Calculated properties

Calculations on gaseous Hf(OiPr)⁺ (singlet, cation of: isopropoxohafnium) with B2GP-PLYP-D3(BJ)//ωB97X-D3(BJ) yield an electronic energy of the triplet state with respect to the singlet state of 0.59 eV.
Calculations on gaseous RuMe3⁻ (singlet, anion of: trimethylruthenium) with B2GP-PLYP-D3(BJ)//ωB97X-D3(BJ) yield an electronic energy of the triplet state with respect to the singlet state of 0.59 eV.
Calculations on gaseous HfEtCl (name: chloro(ethyl)hafnium) with PBE0-D3(BJ)//ωB97X-D3(BJ) (remark: the spin-orbit correction may lower a closed shell slightly too much) yield an electronic energy of the triplet state with respect to the singlet state of 0.31 eV.
With r2SCAN-D4//ωB97X-D3(BJ), we obtain for gaseous RuF2(CO)2 (name: dicarbonyldifluororuthenium) (remark: a ground state's spin is unsure) an electronic energy of the triplet state with respect to the singlet state of 0.61 eV.
With PBE0-D3(BJ)//ωB97X-D3(BJ), we obtain for gaseous Rh(OH)2⁺ (singlet, cation of: dihydroxorhodium) (remark: a ground state's spin is unsure) an electronic energy of the triplet state with respect to the singlet state of -0.01 eV and an electronic energy of the quintet relative to the singlet of 0.17 eV.
With B2GP-PLYP-D3(BJ)//ωB97X-D3(BJ), we obtain for gaseous HfHCl2⁻ (singlet, anion of: dichlorohydridohafnium) an electronic energy of the triplet state with respect to the singlet state of 0.31 eV.
Calculations on gaseous Hf(OMe)⁺ (singlet, cation of: methoxohafnium) with r2SCAN-D4//ωB97X-D3(BJ) yield an electronic energy of the triplet state with respect to the singlet state of 0.22 eV.
Calculations on gaseous ReMe4⁻ (singlet, anion of: tetramethylrhenium) with ωB97M-V//ωB97X-D3(BJ) yield an electronic energy of the triplet state with respect to the singlet state of 0.28 eV.